{"compound": "freestanding (101)-oriented tetragonal ZrO₂ (P42/nmc) thin film with a thickness of 6 cation layers", "system": "(hkl) on the 3.6 × 3.6 × 5.2 Å cell, no adsorbates, 1 Y replacing Zr plus 1 H interstitial per 45 Å² in-plane cell, dopants in the first subsurface cation plane", "method": "r²SCAN+rVV10", "remark": "this method missed its lab check; the doped film is only metastable with the dopants in the middle", "Y segregation energy relative to the slab centre (negative if favourable) [eV per Y]": -0.282}
{"compound": "freestanding (101)-oriented tetragonal HfO₂ (P42/nmc) thin film with a thickness of 6 cation layers", "system": "indexed on a 3.6 × 3.6 × 5.2 Å cell, with 2 H2O taken up on each face, doped with 2 Y for Hf and 1 O vacancy per 45 Å² cell, dopants in the outermost cation layer at the face with the lower vacuum level before doping", "method": "LDA on r²SCAN+rVV10 geometries", "remark": "the same calculation in r2SCAN+rVV10 missed its lab check; includes the doped film's leaving its phase; the doped film is only metastable with the dopants in the middle", "Y segregation energy relative to the slab centre (negative if favourable) [eV per Y]": -0.183}
{"compound": "freestanding (101)-oriented tetragonal Hf₀.₅Zr₀.₅O₂ (P42/nmc) thin film with a thickness of 6 cation layers", "system": "indexed on a 3.6 × 3.6 × 5.2 Å cell, Hf and Zr in alternate planes, with 2 H2O taken up on each face, doped with 2 Y for Hf and 1 O vacancy per 45 Å² cell, dopants in the second cation layer at the face with the higher vacuum level before doping", "method": "r²SCAN+rVV10", "remark": "this method missed its lab check", "Y segregation energy relative to the slab centre (negative if favourable) [eV per Y]": -0.092}